Calculated properties

Within r2SCAN, rock salt HfO is found to have a D_calc of 13.70 g/cc, an atomization energy per atom of 6.71 eV/atom and a DOS at the Fermi level of 0.447 per eV per atom.

Within r2SCAN, LiAlO2 (I41/amd) is found to have a ΔHf of -2.95 eV/atom. Measurements on LiAlO2 (phase not stated) find a formation enthalpy of -1188.7 kJ/mol (298 K).

Within r²SCAN+D4, WTe2 (Pmn21) is found to have an exfoliation energy per unit area of 18.6 meV/Å^2 and an exfoliation energy per unit area without the van der Waals term of 3.94 meV/Å^2.

Ag2HgSiTe3Se (P1) was studied in r²SCAN+rVV10, where its ΔHf equals -0.14 eV/atom.

Sr2Pt2Ga (C2/c, No. 15) was studied in r2SCAN, where its bulk modulus K equals 73 GPa.

Ba2Sc2O5 (Ima2, No. 46) was studied in r2SCAN, where its D_calc equals 5.03 g/cc, its formation energy ΔEcp relative to the most competing phases equals 33 meV atom⁻¹ and its atomization energy per atom equals 6.33 eV/atom.

Within r²SCAN+U, Lu16Cu15NiO48 (P-1, No. 2) is found to have a bulk modulus K of 154 GPa.

Within r2SCAN, chalcopyrite CuGaSe2 is found to have a bulk modulus K of 70 GPa. In experiments on it, the bulk modulus is 71 GPa (chalcopyrite).